Simulation summary

PBEsol run on Tl2SnHg2Te4 (C2/m) finished: lowest zone-center optical phonon frequency (negative if imaginary) = 23.59 cm^-1
PBEsol+SOC run on HfFe5 (F-43m), +3.6% uniaxial strain along [110] finished: net magnetic moment μ = 1.8 μB per atom